r2SCAN+rVV10 gives Ba2Ag4SnBi3 [P-4m2] an optical dielectric constant (real part, 633 nm) of 6.2 and a dielectric loss factor ε″ at 633 nm wavelength of 13.
DFT (r2SCAN) predicts that SnGaIn$_6$ [P$\bar{1}$] has an optical dielectric constant (real part, 633 nm) of -37 and a dielectric loss factor ε″ at 633 nm wavelength of 28.
DFT (r2SCAN) predicts that GaIn$_3$Ba [I4mm] has an optical dielectric constant (real part, 633 nm) of -0.46 and a dielectric loss factor ε″ at 633 nm wavelength of 27.
r2SCAN+rVV10 gives RhCuTe$_4$ [P2/m] an optical dielectric constant (real part, 633 nm) of 4.5 and a dielectric loss factor ε″ at 633 nm wavelength of 25.
DFT (r2SCAN) gives Ru$_3$Ta$_2$Ti [P4/mmm] an optical dielectric constant (real part, 633 nm) of 14 and a dielectric loss factor ε″ at 633 nm wavelength of 21.
DFT (r2SCAN) gives Ga$_2$InRh$_2$ [P4/mbm] an optical dielectric constant (real part, 633 nm) of 3.2 and a dielectric loss factor ε″ at 633 nm wavelength of 16.
DFT (r2SCAN) predicts that CoScSi$_3$ [Cmmm] has an optical dielectric constant (real part, 633 nm) of 10 and a dielectric loss factor ε″ at 633 nm wavelength of 14.
DFT (r2SCAN) gives Al$_3$Zn$_4$AuLa$_2$ [P$\bar{4}$m2] an optical dielectric constant (real part, 633 nm) of -3.2 and a dielectric loss factor ε″ at 633 nm wavelength of 22.
DFT (r2SCAN) gives V$_2$H [I4$_1$/amd] an optical dielectric constant (real part, 633 nm) of 3.7 and a dielectric loss factor ε″ at 633 nm wavelength of 24.
DFT (r2SCAN) predicts that YCu4Al8 [I4/mmm] has an optical dielectric constant (real part, 633 nm) of -2.8 and a dielectric loss factor ε″ at 633 nm wavelength of 34.
DFT (r2SCAN) gives Al$_2$Ag$_2$Y [I4/mmm] an optical dielectric constant (real part, 633 nm) of -7.1 and a dielectric loss factor ε″ at 633 nm wavelength of 7.6.
DFT (r2SCAN) gives Sr3Ga2Sn3 [Cmcm] an optical dielectric constant (real part, 633 nm) of 10 and a dielectric loss factor ε″ at 633 nm wavelength of 20.
r2SCAN+rVV10 gives Ta$_2$CTe$_2$ [R$\bar{3}$m] an optical dielectric constant (real part, 633 nm) of 5.0 and a dielectric loss factor ε″ at 633 nm wavelength of 10.
DFT (r2SCAN) predicts that Ga$_6$MgCa [Pmm2] has an optical dielectric constant (real part, 633 nm) of -9.8 and a dielectric loss factor ε″ at 633 nm wavelength of 30.
DFT (r2SCAN) predicts that AuAgPdSc [I$\bar{4}$m2] has an optical dielectric constant (real part, 633 nm) of 2.7 and a dielectric loss factor ε″ at 633 nm wavelength of 17.
DFT (r2SCAN) gives AuNi$_4$La [F$\bar{4}$3m] an optical dielectric constant (real part, 633 nm) of -6.9 and a dielectric loss factor ε″ at 633 nm wavelength of 26.
DFT (r2SCAN) gives IrRhCa$_2$N$_2$ [Pmmm] an optical dielectric constant (real part, 633 nm) of -4.1 and a dielectric loss factor ε″ at 633 nm wavelength of 5.1.
DFT (r2SCAN) predicts that W2Ni5Pt5 [C2/m] has an optical dielectric constant (real part, 633 nm) of -0.95 and a dielectric loss factor ε″ at 633 nm wavelength of 42.
DFT (r2SCAN) gives Sc$_2$MgCBi [P4/mmm] an optical dielectric constant (real part, 633 nm) of 9.9 and a dielectric loss factor ε″ at 633 nm wavelength of 13.
DFT (r2SCAN) predicts that Ba2Au4ZnIn3 [P-4m2] has an optical dielectric constant (real part, 633 nm) of -13 and a dielectric loss factor ε″ at 633 nm wavelength of 19.
DFT (r2SCAN) predicts that ZnTa$_2$Ti$_2$ [Fmmm] has an optical dielectric constant (real part, 633 nm) of -1.8 and a dielectric loss factor ε″ at 633 nm wavelength of 14.
DFT (r2SCAN) predicts that Ga$_2$Cu$_2$Pd [C2/m] has an optical dielectric constant (real part, 633 nm) of -10 and a dielectric loss factor ε″ at 633 nm wavelength of 16.
DFT (r2SCAN) predicts that RuBaGe$_2$ [P2$_1$/m] has an optical dielectric constant (real part, 633 nm) of 3.2 and a dielectric loss factor ε″ at 633 nm wavelength of 17.
DFT (r2SCAN) predicts that SrPt2Al2 [I4/mmm] has an optical dielectric constant (real part, 633 nm) of -16 and a dielectric loss factor ε″ at 633 nm wavelength of 14.